* LaYRu2Si2 (P4mm, No. 99): r²SCAN rigidity modulus 50.2 GPa, Young's modulus of elasticity 126 GPa, Poisson's ratio 0.26, density ρ 6.58 g cm⁻³, modulus of hydrostatic compression 77.9 GPa, universal elastic anisotropy index 1.5
* Ni15GaGe4 (P4/mmm, No. 123): r²SCAN number of electrons in occupied 3d states per Ni atom 8.9, occupied Ni 3d band centre relative to EF -2.01 eV, number of electrons in occupied 4s states per Ga atom 1.3, occupied Ga 4s band centre relative to EF -7.42 eV, number of electrons in occupied 4p states per Ga atom 2.5, occupied Ga 4p band centre relative to EF -4.38 eV
* La8CoNiIr2 (Cmmm, No. 65): r²SCAN abs. cross section per particle volume (small sphere in water, 400–700 nm) 20 μm²/μm³, abs. cross section per particle volume (small sphere in water, 700–1350 nm) 4.5 μm²/μm³
* Nb2NiS6 (C2/m): r2SCAN+rVV10 number of electrons in occupied 3d states per Ni atom 8.7, occupied Ni 3d band centre relative to EF -2.14 eV, number of electrons in occupied 4d states per Nb atom 3.9, number of electrons in occupied 3p states per S atom 4.4, occupied S 3p band centre relative to EF -3.34 eV
* HgSnBrCl (Pm, No. 6): r2SCAN+rVV10 CBM effective mass 0.47 m₀
* BaLaAl (Cmcm, No. 63): r²SCAN largest magnetic moment from the spin density integrated over an atomic sphere 0.14 μB
* Mg2IrIn3 (P63/mmc, No. 194): r²SCAN N(EF) with SOC 0.41 per eV per atom
* Hf4AlGeN2 (P-6m2): r²SCAN N(EF) with SOC 0.33 per eV per atom
* Bi6IrO12 (R-3, No. 148): r2SCAN shifted to the HSE06 gap static index of refraction (electronic only) 2.90, electronic dielectric constant 8.43, refractive index at 589 nm 2.43, long-wavelength refractive-index anisotropy 0.147, Δn at 589 nm 0.769, E_onset (direct absorption, α = 1/μm) 1.57 eV
* YVFe2 (P4/mmm, No. 123): r²SCAN V–Fe nearest-neighbor distance 2.55 Å, Y–Fe nearest-neighbor distance 3.05 Å
* FeNbTe2 (Pmna, No. 53): r2SCAN+rVV10 magnetic moment at the Fe site 2.52 μB, magnetic moment at the Nb site -0.37 μB
* FeTi2O2(PO4)2 (P21/c, No. 14): r2SCAN+U magnetic moment at the Fe site 3.49 μB
* La3Ir4Ga7 (C2/m, No. 12): r²SCAN ρλ along the worst axis 41.9 ×10⁻¹⁶ Ω m²
* Li4Mg2HgTl (P-4m2, No. 115): r²SCAN density of states at the Fermi energy 0.29 per eV per atom
* LiBaAgAs2 (I-4m2, No. 119): r²SCAN interband contribution to ε2 at 0.5 eV 7.4, interband contribution to ε2 at 0.75 eV 8.0, interband contribution to ε2 at 1 eV 8.0, interband contribution to ε2 at 1.25 eV 7.0, interband contribution to ε2 at 1.5 eV 7.0, interband contribution to ε2 at 2 eV 11
* Cs3WCl2F6 (C2/m, No. 12): HSE06 calculated band gap 2.23 eV
* FeCu5Ga2 (P4/mmm, No. 123): r²SCAN number of electrons in occupied 3d states per Fe atom 6.8, occupied Fe 3d band centre relative to EF -2.67 eV, number of electrons in occupied 3d states per Cu atom 9.7, occupied Cu 3d band centre relative to EF -3.41 eV, number of electrons in occupied 4s states per Ga atom 1.3, occupied Ga 4s band centre relative to EF -7.41 eV
* fluorite zirconium dioxide: r²SCAN mean Bader atomic volume of zirconium 9.7 Å3, mean Bader atomic volume of oxygen 11.6 Å3
* germanium(IV) sulfate (Ge(SO4)2) (C2/c, No. 15): HSE06 calculated band gap 6.07 eV
* strontium fluoroberyllate (SrBeF4) (P21/c, No. 14): r²SCAN average volume per atom 12.3 Å³/atom
* Fe3NiAl4 (P4/mmm, No. 123): r²SCAN abs. cross section per particle volume (small sphere in water, 400–700 nm) 15 μm²/μm³, abs. cross section per particle volume (small sphere in water, 700–1350 nm) 5.0 μm²/μm³
* Ba2Mg6Si3 (P-62m): r²SCAN interband contribution to ε2 at 0.5 eV 26, interband contribution to ε2 at 0.75 eV 11, interband contribution to ε2 at 1 eV 7.5, interband contribution to ε2 at 1.25 eV 15, interband contribution to ε2 at 1.5 eV 18, interband contribution to ε2 at 2 eV 16
* BaSrMnSe3 (Pnma): r2SCAN+rVV10 formation energy from the elements -1.90 eV per atom
* Cs2Bi(CO3)2 (C2/m, No. 12): HSE06 calculated min. direct gap 2.14 eV, calculated Eg (with SOC) 1.78 eV
* Mg2(PO4)Cl (Pna21): r²SCAN incompressibility 82 GPa
* CsRuCl6 (R-3m): r2SCAN+rVV10 average volume per atom 28.0 Å³/atom
* LiCN (Pnma): r²SCAN zz component of the Li electric-field-gradient tensor in its principal axis system -0.157 ×10²¹ V/m², asymmetry parameter η of the Li EFG tensor 0.08, Li quadrupolar coupling magnitude 0.152 MHz, frequency of the uppermost Li NQR line 0.076 MHz, zz component of the C electric-field-gradient tensor in its principal axis system -8.54 ×10²¹ V/m², asymmetry parameter η of the C EFG tensor 0.07
* Sr4Ti3IrO12 (P4/m, No. 83): r²SCAN ab-plane hole mass 3.1 m₀, hole effective mass along the c axis 3.0 m₀
* MgCm2VO6 (C2/m): r2SCAN+U net magnetisation 1 μB per formula unit, μ0M 0.10 T
* BaNiScS3 (Cmcm, No. 63): r²SCAN average volume per atom 21.1 Å³/atom
* Rh9Ir2Cu (P4/mmm, No. 123): r²SCAN number of electrons in occupied 4d states per Rh atom 8.2, occupied Rh 4d band centre relative to EF -3.12 eV, number of electrons in occupied 5d states per Ir atom 7.8, occupied Ir 5d band centre relative to EF -3.72 eV, number of electrons in occupied 3d states per Cu atom 9.7, occupied Cu 3d band centre relative to EF -2.72 eV
* ammonium hexachloropalladate(IV) ((NH4)2PdCl6) (P21/c, No. 14): r2SCAN+rVV10 elastic constant C46 -0.1 GPa